Simulation summary

PBEsol on HSE06 geometries predicts that Mg on Ga's site next to Mn on Ga's site in wurtzite GaN (P63mc) (charge 0, spin 3/2, about Cs symmetry, nucleus: Ga with 4 N at 1.94 to 1.98 Å, 3.17 Å from the atom with the most spin, mean of 2 alike) has a quadrupole coupling eQVzz/h of ⁶⁹Ga of 9.06 MHz and a net spin on the atom (in its Voronoi cell) of 0.008 electrons.
PBEsol on HSE06 geometries predicts that a Zn–N defect pair (ZnGa–NO) in beta-gallium(III) oxide (charge +2, spin 1, on the Ga site with 4 O at a mean 1.84 Å and the O site with 3 Ga at a mean 1.91 Å, about C1 symmetry, nucleus: Ga with 4 O at 1.78 to 2.05 Å, 2.77 Å from the atom with the most spin) (remark: the ground state is unsure) has a quadrupole coupling eQVzz/h of ⁶⁹Ga of 66.8 MHz and a net spin on the atom (in its Voronoi cell) of 0.023 electrons.